Computed values

crystal  method  calculated band gap on the k-point mesh, which may exceed the true gap (0 if below 0.1 eV) [eV]
pyrochlore Hf₂Gd₂O₇  PBE+U  3.47